Computed values

Task: estimate the harmonic transition-state theory on RPBE//rev-vdW-DF2 result for the reaction AlH2(N(CH3)3)* → AlH(N(CH3)3)* + H* on Al-terminated D023-ZrAl3(110).
Answer: log10 of the forward rate constant in s⁻¹ (200 °C) 10.0, log10 of the forward rate constant in s⁻¹ (300 °C) 10.7, log10 of the forward rate constant in s⁻¹ (400 °C) 11.1 and log10 of the backward rate constant in s⁻¹ (300 °C, per site at unit coverages) 11.4

Q: What does harmonic transition-state theory on RPBE//rev-vdW-DF2 give for the reaction Rh(acac)(cod)* → Rh(acac)* + cod* on Rh(111) precovered with 5.7 NH per nm² (1.57 nm² cell, acac: acetylacetonate, cod: 1,5-cyclooctadiene) (remark: only an estimate, as no saddle converged; may be too fast, as any rise to the separated fragments isn't counted; the reactant is unbound in this method, so this means little)?
A: The log10 of the forward rate constant in s⁻¹ (200 °C) is -10.8, the log10 of the forward rate constant in s⁻¹ (300 °C) is -6.3 and the log10 of the forward rate constant in s⁻¹ (400 °C) is -3.1.

Task: estimate the harmonic transition-state theory on RPBE//rev-vdW-DF2 result for the dissociation of adsorbed CH3CH2OH into CH3CHOH* and H* on Ru(0001) carrying 0.6 p-cymene per nm² (1.59 nm² cell, cymene: p-cymene).
Answer: log10 of the forward rate constant in s⁻¹ (200 °C) 4.8, log10 of the forward rate constant in s⁻¹ (300 °C) 6.1, log10 of the forward rate constant in s⁻¹ (400 °C) 7.1 and log10 of the backward rate constant in s⁻¹ (300 °C, per site at unit coverages) 7.2

Q: What does harmonic transition-state theory on RPBE//rev-vdW-DF2 give for the reaction CH3CH(CH3)OH* → CH3C(CH3)OH* + H* on Mo(110) precovered with 4.5 N(CH3)2 per nm² (1.12 nm² cell) (remark: the layer rearranges into a higher form than its reference, and a lower one may exist; may be too fast, as any rise to the separated fragments isn't counted; the reactant is unbound in this method, so this means little)?
A: The log10 of the forward rate constant in s⁻¹ (200 °C) is -20.9, the log10 of the forward rate constant in s⁻¹ (300 °C) is -15.4 and the log10 of the forward rate constant in s⁻¹ (400 °C) is -11.5.

Q: What does harmonic transition-state theory on RPBE//rev-vdW-DF2 give for the reaction Ru(EtCp)2* → Ru(cyclo[C(CHCH3)CHCHCHCH])(EtCp)* + H* on Al-terminated RuAl(100) precovered with 13.6 H per nm² (supercell area of 1.61 nm²) (remark: may be too fast, as any rise to the separated fragments isn't counted)?
A: The log10 of the forward rate constant in s⁻¹ (200 °C) is -0.4, the log10 of the forward rate constant in s⁻¹ (300 °C) is 1.8 and the log10 of the forward rate constant in s⁻¹ (400 °C) is 3.4.

Task: estimate the harmonic transition-state theory on r2SCAN+rVV10//rev-vdW-DF2 result for the reaction Co(iPr-amd)2* → Co(CH3CH(CH3)NC(CH3)NC(CH3)CH3)(iPr-amd)* + H* on Co/Si-terminated CoSi(100) precovered with 3.8 I per nm² (1.56 nm² cell, iPr-amd: N,N'-diisopropylacetamidinate) (remark: the same calculation in rev-vdW-DF2 missed its lab check on clean surfaces' barriers; the energy of spin polarization is rev-vdW-DF2's; the program warned about an electronic state; the search may have missed a lower arrangement of the layer; the slab's lower magnetic state isn't used; may be too fast, as any rise to the separated fragments isn't counted; may be off by tenths of an eV, from the treatment of spin; may be bound too weakly, as this method favours another spin).
Answer: log10 of the forward rate constant in s⁻¹ (200 °C) 6.4, log10 of the forward rate constant in s⁻¹ (300 °C) 7.4 and log10 of the forward rate constant in s⁻¹ (400 °C) 8.1

Task: estimate the harmonic transition-state theory on optB88-vdW//rev-vdW-DF2 result for the elementary reaction cyclo[C(CH3)(NCH3)N(CH3)SiH]_ads → cyclo[C(CH3)(NCH3)N(CH3)Si]_ads + H_ads over Ni/Si-terminated NiSi(010) (axis setting b < a < c) (remark: the same calculation in rev-vdW-DF2 missed its lab check on barriers; only an estimate, as no saddle converged).
Answer: log10 of the forward rate constant in s⁻¹ (200 °C) 10.9, log10 of the forward rate constant in s⁻¹ (300 °C) 11.1 and log10 of the forward rate constant in s⁻¹ (400 °C) 11.3

Q: What does harmonic transition-state theory on r2SCAN+rVV10//rev-vdW-DF2 give for the reaction Cu(C2H4)* → Cu* + C2H4* on Al/Cu-terminated η2-CuAl(001) (axes b < c < a) (remark: the same calculation in rev-vdW-DF2 missed its lab check on barriers)?
A: The log10 of the forward rate constant in s⁻¹ (200 °C) is 3.0, the log10 of the forward rate constant in s⁻¹ (300 °C) is 4.6, the log10 of the forward rate constant in s⁻¹ (400 °C) is 5.7 and the log10 of the backward rate constant in s⁻¹ (300 °C, per site at unit coverages) is 6.6.

Task: estimate the harmonic transition-state theory on rev-vdW-DF2 result for the reaction Hf(MeCp)2(NH3)* → Hf(MeCp)2* + NH3* on Hf/N-terminated HfN(100) (remark: this method missed its lab check on barriers; no saddle, as the path falls straight to the products).
Answer: log10 of the forward rate constant in s⁻¹ (200 °C) 11.9, log10 of the forward rate constant in s⁻¹ (300 °C) 12.1, log10 of the forward rate constant in s⁻¹ (400 °C) 12.2 and log10 of the backward rate constant in s⁻¹ (300 °C, per site at unit coverages) 1.5

Q: What does harmonic transition-state theory on rev-vdW-DF2 give for the surface step Ir(CH2CHCH2)* + O* → Ir* + CH2CH(CH2)O* on an Ir(100) surface (remark: this method missed its lab check on barriers; the saddle is only one stage's, and another may be higher; DFT didn't follow the whole path; an earlier saddle may be higher)?
A: The log10 of the forward rate constant in s⁻¹ (200 °C, per site at unit coverages) is -0.6, the log10 of the forward rate constant in s⁻¹ (300 °C, per site at unit coverages) is 1.7, the log10 of the forward rate constant in s⁻¹ (400 °C, per site at unit coverages) is 3.3 and the log10 of the backward rate constant in s⁻¹ (300 °C, per site at unit coverages) is 5.1.

Q: What does harmonic transition-state theory on RPBE//rev-vdW-DF2 give for the cleavage of CH3C* into CH3* and C* on Al/Cu-terminated θ-CuAl2(101)?
A: The log10 of the forward rate constant in s⁻¹ (200 °C) is -4.6, the log10 of the forward rate constant in s⁻¹ (300 °C) is -1.5 and the log10 of the forward rate constant in s⁻¹ (400 °C) is 0.7.

Task: estimate the harmonic transition-state theory on RPBE//rev-vdW-DF2 result for the reaction Si2Cl6* → SiCl2SiCl3* + Cl* on Si-terminated TaSi2(10-12) precovered with 2.6 N(CH3)2 per nm² (1.53 nm² cell) (remark: may be too fast, as any rise to the separated fragments isn't counted; the reactant is unbound in this method, so this means little).
Answer: log10 of the forward rate constant in s⁻¹ (200 °C) -1.0, log10 of the forward rate constant in s⁻¹ (300 °C) 1.5 and log10 of the forward rate constant in s⁻¹ (400 °C) 3.2

Task: estimate the harmonic transition-state theory on optB88-vdW//rev-vdW-DF2 result for the decomposition of surface-bound SiIOCH3 to surface-bound SiOCH3 and I on Si-terminated ZrSi2(021) (c < a < b) (remark: the same calculation in rev-vdW-DF2 missed its lab check on barriers).
Answer: log10 of the forward rate constant in s⁻¹ (200 °C) 10.1, log10 of the forward rate constant in s⁻¹ (300 °C) 10.5, log10 of the forward rate constant in s⁻¹ (400 °C) 10.8 and log10 of the backward rate constant in s⁻¹ (300 °C, per site at unit coverages) 3.3

Q: What does harmonic transition-state theory on optB88-vdW//rev-vdW-DF2 give for acacH* → acac* + H* on Co/Si-terminated CoSi2(110) (Hacac: acetylacetone (enol), acac: acetylacetonate) (remark: the same calculation in rev-vdW-DF2 missed its lab check on barriers)?
A: The log10 of the forward rate constant in s⁻¹ (200 °C) is 8.1, the log10 of the forward rate constant in s⁻¹ (300 °C) is 9.1, the log10 of the forward rate constant in s⁻¹ (400 °C) is 9.8, the log10 of the backward rate constant in s⁻¹ (300 °C, per site at unit coverages) is 4.1 and the log10 of the reaction probability per collision from the gas (300 °C) is 0.0.

Q: What does harmonic transition-state theory on rev-vdW-DF2 give for the reaction AlHCl* → AlH* + Cl* on Al-terminated Ni2Al3(10-11) (remark: this method missed its lab check on barriers)?
A: The log10 of the forward rate constant in s⁻¹ (200 °C) is 10.0, the log10 of the forward rate constant in s⁻¹ (300 °C) is 10.4, the log10 of the forward rate constant in s⁻¹ (400 °C) is 10.7 and the log10 of the backward rate constant in s⁻¹ (300 °C, per site at unit coverages) is 7.8.

Task: estimate the harmonic transition-state theory on optB88-vdW//rev-vdW-DF2 result for the reaction Ti(N(CH3)2)2Cl2* → Ti(N(CH3)2)2Cl* + Cl* on Al-terminated γ-TiAl(110) precovered with 3.7 CH3CH(CH2)CH3 per nm² (1.37 nm² cell) (remark: the same calculation in rev-vdW-DF2 missed its lab check on clean surfaces' barriers; the surface itself rearranges; the layer rearranges into a higher form than its reference, and a lower one may exist; may include a further rebuilding of the surface; getting through the layer probably has a higher barrier; may be too fast, as any rise to the separated fragments isn't counted).
Answer: log10 of the forward rate constant in s⁻¹ (200 °C) -10.4, log10 of the forward rate constant in s⁻¹ (300 °C) -7.1, log10 of the forward rate constant in s⁻¹ (400 °C) -4.8 and log10 of the reaction probability per collision from the gas (300 °C, if the layer doesn't block it) -18.5